Calculated properties

At the DFT-PBE level, FeCoB2 [Pmn21] (+1.5% biaxial strain in the (001) plane, other dimensions held) shows a magnetization M of 0.29 Bohr magnetons per atom.

According to PBE+D3(BJ), BiTe [#164] (-0.8% biaxial strain in the (0001) plane) has an a of 4.391 Å, a length of lattice vector c of 24.03 Å, a D_calc of 8.356 g/cm^3, a mean distance to the closest neighbouring atom of 3.095 Å, a shortest Te nearest-neighbour distance of 3.067 Å and a longest Te bond length in the first coordination shell of 3.244 Å. When unstrained BiTe (P-3m1) is measured, a = 6.47 Å (298 K). When unstrained BiTe (tsumoite, P-3m1) is measured, the density is 8.16 g/cm³ (measured specific gravity).